Calculated properties

reaction Al(N(CH3)2)(acac)* → Al(N(CH3)2)* + acac* on Al/Cu-terminated θ-CuAl2(101), acac: acetylacetonate by harmonic transition-state theory on optB88-vdW//rev-vdW-DF2 (remark: the same calculation in rev-vdW-DF2 missed its lab check on barriers; DFT didn't follow the whole path) -> log10 of the forward rate constant in s⁻¹ at 200 °C -2.5, log10 of the forward rate constant in s⁻¹ at 300 °C 0.3, log10 of the forward rate constant in s⁻¹ at 400 °C 2.3, log10 of the reverse rate coefficient in s⁻¹ per surface site at 300 °C, for unit coverages of the reacting species 6.4
product complex of the gas-phase abstraction Ir(Me-amd)(CO)2 + NH2 → Ir(CH3NC(CH3)NCH2)(CO)2 + NH3, doublet; Me-amd: N,N'-dimethylacetamidinate by r2SCAN-D4//ωB97X-D3(BJ) (remark: not checked against measurements) -> relative enthalpy ΔH at 298 K (isolated reactants taken as zero) -117.8 kJ mol⁻¹
W2C (space group P-31m), Os on C's site, the lowest of the inequivalent sites, rich limits set by the pure elements or spontaneous vacancies, ignoring other compounds by optB86b-vdW on r2SCAN geometries (remark: not checked against measurements) -> heat of solution of bulk osmium at the W-rich limit 4.92 eV, heat of solution of bulk osmium at the C-rich limit 5.08 eV
rutile TiO2, Pt atom occupying a Ti lattice site (Pt_Ti), net spin 2 μB at charge +2 and 1 μB at charge +1 by HISS (remark: the spin is unsure; depends on the cell's size; such values missed their lab check) -> structural relaxation energy of the q = +2 state from the atomic positions of the q = +1 state 0.99 eV, SHR in charge state +2, from the geometry of charge state +1 23, effective harmonic phonon energy of the q = +2 potential energy curve in the +2/+1 configuration coordinate diagram 36 meV, structural relaxation energy of the q = +1 state from the atomic positions of the q = +2 state 1.15 eV, SHR in charge state +1, from the geometry of charge state +2 27, effective harmonic phonon energy of the q = +1 potential energy curve in the +2/+1 configuration coordinate diagram 36 meV
interstitial O near the interface of monoclinic ZrO2(001) on amorphous SiO2, 3.6 Å into the monoclinic ZrO2 from interface 1, bonded to 1 O + 3 Zr at charge +2, bonded to 3 Zr at charge -2 by HISS (remark: one site in one model; includes a wider rearrangement of the stack; the defect moves or rebonds away from this site; its depth differs with its charge; the same calculation in HSE06 missed its lab check) -> defect effective U parameter centered on charge state -1 -2.24 eV
a-InZnO (In:Zn = 5:1), In atom (bonded to 6 O at 2.12 to 2.34 Å) (the highest in coupling of 3 such), defect-free, quenched sample 4 by r2SCAN with semicore states (remark: such values missed their lab check, which had only other elements; a learned potential made the glass) -> indium-115 quadrupolar coupling C_Q 229 MHz
slab of orthorhombic Hf0.5Zr0.5O2 between the (001) faces of two tungsten electrodes, O atom (bonded to 2 Hf at 2.12 to 2.26 Å and 2 Zr at 2.17 to 2.23 Å; 3.6 Å from the defect's centre; 4.1 Å into the orthorhombic Hf0.5Zr0.5O2 from the electrode's outer plane that the polarization points towards) at interstitial H (1.4 Å outside the electrode's outer plane that the polarization points towards) in a stack by LAK ΔSCF on r2SCAN geometries (remark: atoms' shifts narrowly missed their lab check; one small model of the interface; the oxide's binding energies are probably too high) -> Fermi-level-referenced O 1s binding energy (calibrated with one measured line) 531.26 eV
a-InZnO (In:Zn = 2:1), Zn atom (neighbours O at 1.87, 1.95 and 2.16 Å; H at 1.60 Å; nearest metal Zn at 2.61 Å; 1.6 Å from the defect) at an O vacancy holding two H (charge 0; as two H on metals; the missing O was bonded to 1 In and 2 Zn; nearest metals Zn at 2.0 Å, In at 2.1 Å, Zn at 2.3 Å, In at 3.4 Å and In at 3.4 Å) by LAK on r2SCAN geometries (remark: such values missed their lab check; a learned potential made the glass) -> ⁶⁷Zn C_Q -31.7 MHz, asymmetry parameter η of the electric field gradient tensor 0.59
HfZrO4 (space group Pc), Y on Zr's site next to interstitial H, polar orthorhombic phase, Hf and Zr in alternate (001) planes, charge -2, atom: O with 2 Hf at 2.06 to 2.32 Å, 1 Zr at 2.21 Å, 1 Y at 2.22 Å and 3 O at 2.41 to 2.59 Å, 2.2 Å from the defect by HSE06 ΔSCF on r2SCAN geometries (remark: such values missed their lab check) -> oxygen 1s core-electron binding energy minus its value at the same site in the defect-free lattice -0.46 eV, O 1s XPS chemical shift vs. the mean of all oxygen sites in the defect-free crystal -0.70 eV
bilayer of WSiGeN4 (N-Si-N-W-N-Ge-N from the bottom) on WSi2N4 with its upper layer shifted 5/12 of the cell's long diagonal from AbBcBbA AbBcBbA stacking, sites lettered from the bottom, anions in capitals, strained to a common lattice, AbBcBbA BcCaCcB is at 1/3 by r2SCAN+rVV10 (remark: not checked against measurements) -> E_rel vs. AbBcBbA BcCaCcB stacking 7.43 meV per unit cell, interlayer distance between facing atomic planes 3.039 Å, dipole potential step (upper vacuum relative to lower vacuum) -457.4 mV
gas-phase reaction SiClI3 + HI → SiI4 + HCl by ωB97X-D3(BJ) -> Si–Cl interatomic distance for the bond that reacts in the first reactant 2.03 Å, MBO(Si–Cl) for the reacting bond in the first reactant 1.24, Hirshfeld partial charge on the Si atom of the first reactant 0.20 e, length of the reacting H–I bond in the second reactant 1.61 Å, MBO of the reacting H–I bond in reactant 2 0.99
dissociation of adsorbed H2 into 2 adsorbed H on Al/Ni-terminated NiAl(110) precovered with N(CH3)2 at 4.3 per nm², 0.94 nm² cell by rev-vdW-DF2 (remark: this method missed its lab check on clean surfaces' barriers; the barrier may be far too high, as the path may not begin at the reactant's lowest pose; any barrier to entering the layer is left out) -> apparent activation barrier, referenced to the gas-phase reactant 0.23 eV
amorphous indium gallium zinc oxide with an atomic ratio of In:Ga:Zn = 3:1:2, O atom (bonded to 1 In, 1 Ga and 2 Zn; 3.01 Å from the defect) at an O vacancy with one H 4.0 Å away (charge -1; as H on metal; the missing O was bonded to 2 In and 2 Zn; the metals nearest to the vacant site are In at 1.3 Å, In at 1.7 Å, In at 2.8 Å, Zn at 3.8 Å and Ga at 3.8 Å) by r²SCAN (remark: not checked against measurements; a learned potential made the glass; metals trap two of the electrons, and in HSE06 such forms are almost never as stable as charge +1; without the cell's charged background, about 0.2 eV higher per unit of positive charge; with the core hole its sign may differ) -> initial-state O 1s core-level binding energy shift relative to the O average in the defect-free film 0.93 eV, initial-state O 1s core-level binding energy shift relative to the same atom in the defect-free structure 0.42 eV
3C-SiC (space group F-43m), W atom occupying a Si lattice site (W_Si), neutral, 2 unpaired electrons by HSE06 (partly with r2SCAN force constants) + T-matrix and Boltzmann transport (remark: the same calculation in r2SCAN missed its lab check; leaves out scattering by the defect's spin or reorientation; from a small supercell, whose images affect the defect strongly) -> phononic thermal conductivity at 300 K with 1 × 10¹⁷ defects per cubic centimeter 537 W/m-K, phononic thermal conductivity at 300 K with 1 × 10¹⁸ defects per cubic centimeter 512 W/m-K, lattice thermal conductivity κl (300 K, 1e19 defects/cm³) 404 W/m-K, phonon thermal conductivity at 300 K and a defect density of 1 × 10²⁰ cm⁻³ 184 W/m-K
bare Ge(100), with buckled dimers (p(2×2)), surface Ge atom (bonded to 3 Ge, and to Hf of the adsorbate; 0.5 Å below the adsorbate-free surface's top heavy atom) beside intact adsorbed HfI4, coverage 0.78 per nm² by r2SCAN ΔSCF on r2SCAN+rVV10 geometries (remark: its lab check passed, but had no case like this; a 3p hole stands in for the 3d one) -> Ge 3d5/2 BE (vs. E_vac of the adsorbate-free surface, one-point calibration to experiment) 33.55 eV, Ge 3d5/2 relative binding energy (substrate line set to zero) -0.25 eV, Ge 3d5/2 initial-state shift vs. the substrate line -0.23 eV, final-state term of ΔEB(Ge 3d5/2) relative to the substrate peak -0.02 eV
wurtzite AlN (space group P63mc), Ga on Al's site next to a vacancy of N, charge +2, spin 1/2, about Cs symmetry, nucleus: Al with 4 N at 1.87 to 1.92 Å, 6.35 Å from the atom with the most spin, mean of 2 alike by r2SCAN on HSE06 geometries (remark: the sign means little, as η is near 1) -> quadrupole coupling constant CQ(²⁷Al) 3.20 MHz
TiC (space group Fm-3m), bound S–vacancy pair, with the vacancy on the C site,, S next to 6 Ti, including the vacancy's formation, S taken from H2S with release of H2, removed C referred to the pure element by RPBE on rescaled r2SCAN geometries (remark: not checked against measurements) -> E_sol (no ZPE) 0.29 eV, ZPE-corrected solution energy (ZPE from r2SCAN) 0.24 eV
a single F adatom on Re(0001) by r2SCAN+rVV10 (remark: not checked against measurements) -> adsorption energy relative to the free atom (negative = bound) -4.458 eV
bare Ru(0001), Ta atom (bonded to 4 N, and to Ru of the surface) of intact adsorbed Ta(NtBu)(NEt2)3, coverage 0.63 per nm² by PBEsol ΔSCF on r2SCAN+rVV10 geometries (remark: its lab check passed, but had no case like this; its calibration, in a metal, may not carry over; less sure for a transition metal in a compound) -> Ta 4f7/2 core-level binding energy relative to EF (calibrated against one experimental peak) 23.23 eV
ferroelectric o-phase (Pca21) Hf0.5Zr0.5O2 (111) layer between two grounded Ru (0001) contacts, 6 cation planes thick, ordered alloy, hcp Ru strained to fit the film, abrupt single-domain model, polarization counted from cubic fluorite, with Sc in place of all the outermost cations and 1/2 O removed for each outermost cation at its top interface, polarized away from the top interface, at the interface that the polarization points toward by r2SCAN+rVV10 (remark: not checked against measurements) -> interlayer spacing between the last cation layer of the film and the first electrode layer 2.82 Å, first-layer buckling of the electrode 0.16 Å, total Bader charge in the interface-side half of the electrode slab -0.66 e/nm², mean QTAIM charge of the outermost O atoms in the film -1.27 e, height of the film's outermost O atom relative to its last cation plane 0.81 Å
monoclinic ZrO2 (space group P21/c), defect pair of a Ge atom occupying a Zr lattice site and a Nb atom occupying a Zr lattice site (Ge_Zr–Nb_Zr), in its lowest form at each charge by r²SCAN (remark: its two charges lie on unlike sites or axes; not checked against measurements) -> (+1/-1) charge transition level above the VBM 2.91 eV, pressure coefficient of ε(+1/-1) − EV 42 meV/GPa, pressure coefficient of EC − ε(+1/-1) -41 meV/GPa
an extra F atom in amorphous TaC, mean over cells, without zero-point energy by PBEsol on rescaled r2SCAN geometries (remark: not checked against measurements; the glass itself settled at a site, which makes this unsure; a most stable site has a host atom moved to another place, and a lower one may have been missed; a site's energy may be too low, if the glass itself settled; a learned potential made the glass) -> ΔE_sol per atom from F2(g) at the lowest-energy site -3.89 eV
diamond cubic Si (space group Fd-3m), Pt on Si's site next to S on Si's site, in its lowest form at each charge by HSE06 -> ε(+2/+1) − E_VBM at ΔV/V = -1.5% (hydrostatic) 0.288 eV, ε(+2/+1) − E_VBM at ΔV/V = +1.5% (hydrostatic) 0.300 eV, charge transition level ε(+2/+1) relative to the VBM at -2% biaxial strain in the (001) plane, most favorable defect orientation 0.107 eV, charge transition level ε(+2/+1) relative to the VBM at +2% biaxial strain in the (001) plane, most favorable defect orientation 0.047 eV, defect level E(+2/+1) − Ev in the most stable orientation, uniaxially stressed along [110] to -1% strain 0.187 eV, defect level E(+2/+1) − Ev in the most stable orientation, uniaxially stressed along [110] to +1% strain 0.273 eV
an O vacancy with added H near the interface of Al2O3 on In-terminated InAs(001), 0.4 Å into the amorphous Al2O3 from interface 1, the upper cation-terminated (001) face of InAs against Al2O3 by TASK (remark: one site in one model; one charge is only metastable; the same calculation in HSE06 missed its lab check) -> Fermi level position above the InAs VBM where the stable charge state changes between 0 and -1 0.96 eV